DFT results

K₃NbO₂SeS (space group Cm) | DFT (r2SCAN) | E_form: -1.9 eV per atom
Na₄Lu₄SeS₇ (space group R3m) | hybrid DFT (HSE06) | E_form: -2.0 eV per atom
Cd5ZnS4TeSe (space group Pm) | DFT (r2SCAN) | E_form: -0.7 eV per atom
Mg₃Y₃CuSi₂ (space group P6̄2m) | hybrid DFT (HSE06) (remark: doubtful: it includes the strain energy of another functional's geometry) | E_form: -0.6 eV per atom
Cu₂Nb₈O₂₁ (space group C2/m) | MACE-MPA-0 (machine-learned potential) | E_form: -2.5 eV per atom
Hf₂VMo₃Si₃ (space group Amm2) | BEEF-vdW | E_form: -0.5 eV per atom
Sr₅Ca₂ (space group C2/m) | DFT (PBEsol) | E_form: 0.0 eV per atom
Cd3ZnSTe3 (space group R3m) | DFT (LDA) (remark: doubtful: it includes the strain energy of another functional's geometry) | E_form: -0.3 eV per atom
Hf₃TiBi₂P₂ (space group P3m1) | PET-MAD-S 1.6 (machine-learned potential) | E_form: -0.9 eV per atom
La₅GaSe₄ (space group I4/m) | r2SCAN+D4 (remark: doubtful: it includes the strain energy of another functional's geometry) | E_form: -2.0 eV per atom
CoRh₃Pt₂Al₈ (space group Cm) | r2SCAN+rVV10 | E_form: -0.9 eV per atom
Zr₂BiO₂ (space group I4/mmm) | DFT (LDA) (remark: doubtful: it includes the strain energy of another functional's geometry) | E_form: -2.5 eV per atom